Calculated properties

* BInP2 (space group P-4m2, no. 115): GW (G0W0@PBE) theoretical band gap 0.64 eV
* Sr2AlNbO6 (space group P4/mmm): r2SCAN+rVV10 theoretical band gap 0.79 eV
* HfGeO4 (hafnium germanate) (space group Cmmm, no. 65): PBE theoretical band gap 1.71 eV
* GeO8SiSn2 (space group P1, no. 1), (010)-plane biaxial strain: +1.6%: PBE theoretical band gap 2.57 eV
* YInGaSb3 (space group C2/m): PBE theoretical band gap 0.00 eV
* Al2NP (space group P3m1, no. 156), ε_[1-100] = -2.4%, uniaxial: r2SCAN+D3(BJ) (remark: doubtful: so small a gap may close between the k-points) theoretical band gap 0.02 eV
* Ti2ZrSi2 (space group I4/mmm): PBEsol theoretical band gap 0.00 eV
* Ga4In4S3Se5 (space group P3m1, no. 156), applied [1-100]–[0001] shear of +6.75%: HSE06@PBE (remark: doubtful: the cell's symmetry or starting geometry may have kept it from a lower structure) theoretical band gap 1.19 eV